According to RPBE//rev-vdW-DF2, MoO₂Cl₂ adsorbed on Mo(321) with a precoverage of 12.6 NH nm⁻² (1.11 nm² cell) (remark: the same calculation in rev-vdW-DF2 missed its lab check on clean surfaces; a bond is so stretched that an adsorbate may be little more than its pieces; it may split as it lands; an adsorbed state may be short-lived) has an E_ads − E_ads(clean surface), positive if weaker of 2.39 eV.

At the rev-vdW-DF2 level, AlH(CH₃)₂ on Al/Co-terminated CoAl(110) with 14.3 preadsorbed Al atoms/nm² (0.91 nm² cell) (remark: this method missed its lab check on clean surfaces; it may split as it lands; an adsorbed state may be short-lived) shows an E_ads − E_ads(clean surface), positive if weaker of 0.82 eV.

According to rev-vdW-DF2, NH₃ adsorbed on Rh(211) with a precoverage of 9.4 NH nm⁻² (1.07 nm² cell) (remark: this method missed its lab check on clean surfaces; it binds differently on the clean surface) has an E_ads − E_ads(clean surface), positive if weaker of 0.68 eV.

At the RPBE//rev-vdW-DF2 level, CH₃* on p-cymene-precovered Ru(0001) (0.6 cymene/nm²) (1.59 nm² cell, cymene: p-cymene) (remark: the same calculation in rev-vdW-DF2 missed its lab check on clean surfaces; the clean surface's cell may differ in width) shows an E_ads − E_ads(clean surface), positive if weaker of 0.16 eV.